formula; method; remark; minimum energy thermochemically required for the reaction at 0 K [eV]
the gas-phase dissociative electron attachment e⁻ + NbCl2 → NbCl + Cl⁻; r2SCAN-D4//ωB97X-D3(BJ); not checked against measurements; 1.42